hybrid DFT (HSE06) run on triclinic Ga8Ti8O27S (No. 1) finished: heat of formation = -2.49 eV/atom
DFT (r2SCAN) run on LiRhZn2 (Fm-3m) finished: heat of formation = -0.42 eV/atom